DFT results

SrSc5Al3 (P6_3/mcm, hexagonal) was studied in r²SCAN, where its magnetic moment per atom equals 0.16 Bohr magnetons per atom.
Within HSE06, Cs2CuAs (Cmcm, orthorhombic) is found to have a calculated band gap of 1.66 eV.
Ca2In6Sn (P-3m1, trigonal) was studied in r²SCAN, where its V/N equals 27.4 Å3/atom.
Chevrel phase LiMo6Se8 (R-3) was studied in r²SCAN, where its ħω_p equals 1.39 eV, its rms Fermi velocity ⟨v_F²⟩^(1/2) equals 1.46 ×10⁵ m/s, its resistivity–mean free path product (ρλ) equals 43.9 ×10⁻¹⁶ Ω m², its lowest Drude plasma frequency equals 1.21 eV, its maximum Drude plasma frequency equals 1.47 eV and its resistivity–mean free path product along the best axis equals 42.3 ×10⁻¹⁶ Ω m².
Y2Ag4Zn3 (Fmmm, orthorhombic) was studied in r²SCAN, where its n(Y 4d) per atom summed over filled states equals 2.5, its occupied Y 4d band centre relative to E_F equals -1.98 eV, its n(Ag 4d) per atom summed over filled states equals 9.8, its occupied Ag 4d band centre relative to E_F equals -5.09 eV, its n(Zn 3d) per atom summed over filled states equals 10 and its occupied Zn 3d band centre relative to E_F equals -7.38 eV.
YZnInS3 (Cmcm, orthorhombic) was studied in r²SCAN, where its ρ equals 4.12 g/cm3.
Within r²SCAN, GdNpPO (Pmc2_1, orthorhombic) is found to have a m_e* along c of 0.36 m0, an electron effective mass m_e* along the b direction of 1.7 m0 and an electron effective mass along a of 3.3 m0.
dichromium tritelluride (P-31c, trigonal) was studied in r²SCAN, where its shear modulus equals 28.8 GPa, its tensile modulus equals 71.2 GPa, its Poisson's ratio ν equals 0.23, its ρ equals 6.28 g/cm3, its inverse volume compressibility equals 44.0 GPa and its universal anisotropic index equals 0.30. Measurements on it find a density of 7 g/cm³.
PdSnBi (F-43m, cubic) was studied in r2SCAN+rVV10, where its V/N equals 24.3 Å3/atom.
Within r²SCAN, NbFe3B2 (Cmmm, orthorhombic) is found to have a DOS(E_F) of 0.64 per eV per atom.
Within r²SCAN, CaMgSe2 (R3m, rhombohedral) is found to have a nearest-neighbour Mg–Se distance of 2.75 Å and a nearest-neighbour Ca–Se distance of 2.95 Å.
ZnGa15 (P-6m2, hexagonal) was studied in r²SCAN, where its reflectance at 450 nm equals 89 %, its reflectance at 550 nm equals 89 %, its reflectance at 633 nm equals 87 % and its reflectance at 650 nm equals 87 %.